* PbHg₃S₄ in #215: DFT (LDA) (remark: doubtful: the cell and its end members may not have kept one structure) mixing energy relative to HgS and PbS in the F4̄3m structure 13.99 meV atom⁻¹